Calculated properties

We ran DFT-r2SCAN on bismuth indate [#62] and found that its electronic permittivity is 5.71, its ionic permittivity is 56.3, its refractive index is 2.39, its birefringence is 0.047, its reflectance below the gap is 0.168 and its electronic polarisability is 10.0 Å³ per formula unit.
When CrAsSe4 [C2/m] (at 600 K) is calculated with r2SCAN+rVV10, the cubic forces at classical thermal displacements percent of harmonic is 28, the four phonon percent of heat carrying phonons scattering is 10 and the tunnelling percent of conductivity is 4.